Relaxed structures from a DFT study of the recoil ejection of SO2 from the surface of a monolayer of MoS2, then modified (added O: 11.5 per nm²)

They can include metastable forms, forms that only their symmetry keeps from distorting, and reference structures, such as a clean host or a free molecule. Many lattices were held, and may come from another functional. Learned potentials proposed many of the starting structures, and made any amorphous part.

A slab (16 Mo, 16 O and 32 S atoms, net moment 1.7 μB), relaxed in r2SCAN:
64
Lattice="12.6927 0 0 -6.3464 10.9922 0 0 0 22.1" pbc="T T F"
S -1.776 6.291 1.707
S 6.33 9.167 1.822
S 1.565 0.897 1.93
S 6.334 3.628 1.93
S 9.501 3.598 1.943
S 7.882 6.41 1.907
S 7.931 0.825 2.04
S 4.772 0.874 1.979
S 11.096 0.893 1.973
S 0.018 3.726 1.989
S 3.162 3.666 1.962
S 4.732 6.43 1.972
S -3.11 9.162 1.966
S 1.503 6.432 2.12
S 3.109 9.141 2.061
S -0.018 9.002 2.252
Mo -3.146 7.231 3.423
Mo -0.002 1.842 3.514
Mo 3.15 1.805 3.487
Mo 6.344 1.831 3.538
Mo 9.526 1.801 3.545
Mo 4.781 4.567 3.51
Mo 7.907 4.566 3.476
Mo -1.67 4.665 3.45
Mo 6.346 7.401 3.452
Mo -4.805 10.029 3.455
Mo 4.815 10.033 3.502
Mo 1.666 4.625 3.559
Mo 3.192 7.285 3.59
Mo -1.54 10.106 3.591
Mo 1.566 10.07 3.672
O -1.806 6.301 4.539
O 6.37 9.152 4.563
O 1.864 6.267 4.862
S 9.513 3.694 5.043
S -0.031 3.761 5.042
S 7.936 6.444 5
S -3.197 9.092 5.022
O -0.039 9.433 5.03
S 1.559 0.857 5.053
S 11.149 0.881 5.084
S 4.712 0.975 5.073
S 7.941 0.96 5.141
S 3.219 3.601 5.059
S 6.361 3.676 5.082
S 4.853 6.425 5.077
S 3.256 9.137 5.13
S 1.972 6.372 6.683
S -0.107 9.397 6.666
O 0.467 6.173 6.888
O -1.118 8.314 6.865
O 1.197 9.016 7.094
O -0.614 10.637 7.14
O 2.63 5.186 7.158
O -1.858 4.873 7.517
S 6.684 8.747 7.498
O 6.463 10.176 7.569
Mo -1.28 6.451 7.814
O -3.13 7.256 8.022
O 7.481 6.018 8.164
O 7.606 8.384 8.825
S 8.345 6.905 8.863
O -0.773 6.446 9.428
O 8.668 6.71 10.221
